Task: estimate the r2SCAN+SOC result for YScPd4Sn2 (space group R-3m).
Answer: electronic DOS in a window of about ±0.2 eV centered on the Fermi energy 0.465 states/eV per atom

Task: estimate the SevenNet-l3i5+D3(BJ) (machine-learned potential) result for Rb2ReI6 (space group Fm-3m) (remark: not the ground state).
Answer: longitudinal acoustic velocity (polycrystalline average) 1.981 km/s, v_t (polycrystal) 0.997 km/s and Debye characteristic temperature from elastic data 98.43 K

Q: What does HISS give for the (11-20) surface of Ir2CoPt (space group R3m) (6.7 Å film)?
A: The electronic DOS in a window of about ±0.2 eV centered on the Fermi energy is 0.352 states/eV per atom, the spin polarization near the Fermi level is 11.88 % and the maximum spin magnetic moment on a single atom is 2.500 μ_B.

Task: estimate the hybrid DFT (HSE06) result for an Ag-for-Sn substitution (AgSn) in ilmenite-type zinc metastannate (1 out of 8).
Answer: theoretical electronic gap between occupied and empty levels 0.000 eV, total spin magnetic moment of the cell 1 μ_B and maximum spin magnetic moment on a single atom 0.441 μ_B